compound; symmetry; method; result
Y₃Mg₇Ir₄; C2/m; DFT-r2SCAN; "orbital-resolved DOS at E_F for Y 4d (eV⁻¹ per Y atom) 0.61; orbital-resolved DOS at E_F for Ir 5d (eV⁻¹ per Ir atom) 0.30"
LaAg₇Ga₅; Imm2; DFT-r2SCAN; "orbital-resolved DOS at E_F for La 5d (eV⁻¹ per La atom) 0.86; orbital-resolved DOS at E_F for La 4f (eV⁻¹ per La atom) 0.089; orbital-resolved DOS at E_F for Ag 4d (eV⁻¹ per Ag atom) 0.047; orbital-resolved DOS at E_F for Ga 4s (eV⁻¹ per Ga atom) 0.065; orbital-resolved DOS at E_F for Ga 4p (eV⁻¹ per Ga atom) 0.28"
Ca₄HfTa₃N₈; R3̄m; DFT-r2SCAN; "orbital-resolved DOS at E_F for Ca 3d (eV⁻¹ per Ca atom) 0.17; orbital-resolved DOS at E_F for Hf 5d (eV⁻¹ per Hf atom) 0.30; orbital-resolved DOS at E_F for Ta 5d (eV⁻¹ per Ta atom) 0.72; orbital-resolved DOS at E_F for N 2p (eV⁻¹ per N atom) 0.11"
BaPdBi₂; Cmmm; r2SCAN+rVV10; "orbital-resolved DOS at E_F for Ba 5d (eV⁻¹ per Ba atom) 0.15; orbital-resolved DOS at E_F for Pd 4d (eV⁻¹ per Pd atom) 0.058; orbital-resolved DOS at E_F for Bi 6s (eV⁻¹ per Bi atom) 0.020; orbital-resolved DOS at E_F for Bi 6p (eV⁻¹ per Bi atom) 0.18"
Mg4Ir2Au; I4/mmm; DFT-r2SCAN; "orbital-resolved DOS at E_F for Ir 5d (eV⁻¹ per Ir atom) 0.36; orbital-resolved DOS at E_F for Au 5d (eV⁻¹ per Au atom) 0.079"
Sc6BiP2Se3; C2/m; DFT-r2SCAN; "orbital-resolved DOS at E_F for Sc 3d (eV⁻¹ per Sc atom) 0.64; orbital-resolved DOS at E_F for Bi 6s (eV⁻¹ per Bi atom) 0.004; orbital-resolved DOS at E_F for Bi 6p (eV⁻¹ per Bi atom) 0.12; orbital-resolved DOS at E_F for P 3p (eV⁻¹ per P atom) 0.033; orbital-resolved DOS at E_F for Se 4p (eV⁻¹ per Se atom) 0.057"
La₄Ga₂Sn₅; P2/m; DFT-r2SCAN; "orbital-resolved DOS at E_F for La 5d (eV⁻¹ per La atom) 0.44; orbital-resolved DOS at E_F for La 4f (eV⁻¹ per La atom) 0.055; orbital-resolved DOS at E_F for Ga 4s (eV⁻¹ per Ga atom) 0.012; orbital-resolved DOS at E_F for Ga 4p (eV⁻¹ per Ga atom) 0.10; orbital-resolved DOS at E_F for Sn 5s (eV⁻¹ per Sn atom) 0.028; orbital-resolved DOS at E_F for Sn 5p (eV⁻¹ per Sn atom) 0.16"
ZrRh4Al5; P4/mmm; DFT-r2SCAN; "orbital-resolved DOS at E_F for Zr 4d (eV⁻¹ per Zr atom) 0.65; orbital-resolved DOS at E_F for Rh 4d (eV⁻¹ per Rh atom) 0.31; orbital-resolved DOS at E_F for Al 3p (eV⁻¹ per Al atom) 0.14"
Ni₅Cu₂SiB₂; P4/mbm; DFT-r2SCAN; "orbital-resolved DOS at E_F for Ni 3d (eV⁻¹ per Ni atom) 0.50; orbital-resolved DOS at E_F for Cu 3d (eV⁻¹ per Cu atom) 0.11; orbital-resolved DOS at E_F for Si 3p (eV⁻¹ per Si atom) 0.28; orbital-resolved DOS at E_F for B 2p (eV⁻¹ per B atom) 0.28"
TaCrCo; Amm2; DFT-r2SCAN; "orbital-resolved DOS at E_F for Ta 5d (eV⁻¹ per Ta atom) 0.77; orbital-resolved DOS at E_F for Cr 3d (eV⁻¹ per Cr atom) 0.87; orbital-resolved DOS at E_F for Co 3d (eV⁻¹ per Co atom) 1.10"
Zr6PtSn2; P-62m; DFT-r2SCAN; "orbital-resolved DOS at E_F for Zr 4d (eV⁻¹ per Zr atom) 0.94; orbital-resolved DOS at E_F for Pt 5d (eV⁻¹ per Pt atom) 0.18; orbital-resolved DOS at E_F for Sn 5s (eV⁻¹ per Sn atom) 0.010; orbital-resolved DOS at E_F for Sn 5p (eV⁻¹ per Sn atom) 0.22"
RuIrGa₂; P4/mmm; DFT-r2SCAN; "orbital-resolved DOS at E_F for Ru 4d (eV⁻¹ per Ru atom) 0.46; orbital-resolved DOS at E_F for Ir 5d (eV⁻¹ per Ir atom) 0.26; orbital-resolved DOS at E_F for Ga 4s (eV⁻¹ per Ga atom) 0.028; orbital-resolved DOS at E_F for Ga 4p (eV⁻¹ per Ga atom) 0.094"
Sc₂Ni₂Cu; Immm; DFT-r2SCAN; "orbital-resolved DOS at E_F for Sc 3d (eV⁻¹ per Sc atom) 0.75; orbital-resolved DOS at E_F for Ni 3d (eV⁻¹ per Ni atom) 0.33; orbital-resolved DOS at E_F for Cu 3d (eV⁻¹ per Cu atom) 0.10"
Ti₂NiGa; P4/mmm; DFT-r2SCAN; "orbital-resolved DOS at E_F for Ti 3d (eV⁻¹ per Ti atom) 0.66; orbital-resolved DOS at E_F for Ni 3d (eV⁻¹ per Ni atom) 0.48; orbital-resolved DOS at E_F for Ga 4s (eV⁻¹ per Ga atom) 0.017; orbital-resolved DOS at E_F for Ga 4p (eV⁻¹ per Ga atom) 0.11"
Sc₄BSeS₂; I4̄m2; DFT-r2SCAN; "orbital-resolved DOS at E_F for Sc 3d (eV⁻¹ per Sc atom) 0.40; orbital-resolved DOS at E_F for B 2p (eV⁻¹ per B atom) 0.15; orbital-resolved DOS at E_F for Se 4p (eV⁻¹ per Se atom) 0.033; orbital-resolved DOS at E_F for S 3p (eV⁻¹ per S atom) 0.037"
MnFeZn₂; Cmmm; DFT-r2SCAN; "orbital-resolved DOS at E_F for Mn 3d (eV⁻¹ per Mn atom) 0.76; orbital-resolved DOS at E_F for Fe 3d (eV⁻¹ per Fe atom) 0.83; orbital-resolved DOS at E_F for Zn 3d (eV⁻¹ per Zn atom) 0.012"
La2Pd3Al9; Cmcm; DFT-r2SCAN; "orbital-resolved DOS at E_F for La 5d (eV⁻¹ per La atom) 0.97; orbital-resolved DOS at E_F for La 4f (eV⁻¹ per La atom) 0.090; orbital-resolved DOS at E_F for Pd 4d (eV⁻¹ per Pd atom) 0.28; orbital-resolved DOS at E_F for Al 3p (eV⁻¹ per Al atom) 0.21"
Ba2Au4SnGe3; P-4m2; DFT-r2SCAN; "orbital-resolved DOS at E_F for Ba 5d (eV⁻¹ per Ba atom) 0.42; orbital-resolved DOS at E_F for Au 5d (eV⁻¹ per Au atom) 0.12; orbital-resolved DOS at E_F for Sn 5s (eV⁻¹ per Sn atom) 0.068; orbital-resolved DOS at E_F for Sn 5p (eV⁻¹ per Sn atom) 0.43; orbital-resolved DOS at E_F for Ge 4s (eV⁻¹ per Ge atom) 0.053; orbital-resolved DOS at E_F for Ge 4p (eV⁻¹ per Ge atom) 0.55"
Y₃NbCo₈; R3m; DFT-r2SCAN; "orbital-resolved DOS at E_F for Y 4d (eV⁻¹ per Y atom) 0.33; orbital-resolved DOS at E_F for Nb 4d (eV⁻¹ per Nb atom) 1.01; orbital-resolved DOS at E_F for Co 3d (eV⁻¹ per Co atom) 0.85"
La₂Ge₉; Pmmn; DFT-r2SCAN; "orbital-resolved DOS at E_F for La 5d (eV⁻¹ per La atom) 0.35; orbital-resolved DOS at E_F for La 4f (eV⁻¹ per La atom) 0.11; orbital-resolved DOS at E_F for Ge 4s (eV⁻¹ per Ge atom) 0.038; orbital-resolved DOS at E_F for Ge 4p (eV⁻¹ per Ge atom) 0.22"
LaPt2Si2; P4/nmm; DFT-r2SCAN; "orbital-resolved DOS at E_F for La 5d (eV⁻¹ per La atom) 0.71; orbital-resolved DOS at E_F for La 4f (eV⁻¹ per La atom) 0.091; orbital-resolved DOS at E_F for Pt 5d (eV⁻¹ per Pt atom) 0.32; orbital-resolved DOS at E_F for Si 3p (eV⁻¹ per Si atom) 0.38"
InTi₃N₂; P6₃/mmc; DFT-r2SCAN; "orbital-resolved DOS at E_F for In 5s (eV⁻¹ per In atom) 0.007; orbital-resolved DOS at E_F for In 5p (eV⁻¹ per In atom) 0.089; orbital-resolved DOS at E_F for Ti 3d (eV⁻¹ per Ti atom) 0.95; orbital-resolved DOS at E_F for N 2p (eV⁻¹ per N atom) 0.11"
SrAu₆Al₃; P1; DFT-r2SCAN; "orbital-resolved DOS at E_F for Sr 4d (eV⁻¹ per Sr atom) 0.35; orbital-resolved DOS at E_F for Au 5d (eV⁻¹ per Au atom) 0.066; orbital-resolved DOS at E_F for Al 3p (eV⁻¹ per Al atom) 0.40"
La₂Co₅B₄; C2/m; DFT-r2SCAN; "orbital-resolved DOS at E_F for La 5d (eV⁻¹ per La atom) 0.27; orbital-resolved DOS at E_F for La 4f (eV⁻¹ per La atom) 0.066; orbital-resolved DOS at E_F for Co 3d (eV⁻¹ per Co atom) 0.72; orbital-resolved DOS at E_F for B 2p (eV⁻¹ per B atom) 0.20"